With r2SCAN+rVV10+SOC, we obtain for Nb₂B [#166] a density of electronic states g(E) within roughly 0.2 eV on either side of the Fermi level of 0.969 states/eV per atom.